DFT results

According to DFT-r2SCAN, trigonal PtK2C6Sb2 in P-3m1 has a V/N of 18.5 A^3/atom. According to r2SCAN+rVV10, trigonal InCaSbTe in P3m1 has a V/N of 33.9 A^3/atom.